DFT results

## chlorinated monoclinic HfO₂(-111) with 2.3 terminal and 6.9 bridging Cl per nm², recoil ejection of O from the surface, 1.31 nm² slab at 0 K, O launched along the outward normal from 3.14 Å below the top atom, 4 bonds to substrate Hf
RPBE on r2SCAN geometries results
remark: not checked against measurements
single-point removal energy of neutral O with no geometry optimization: 8.61 eV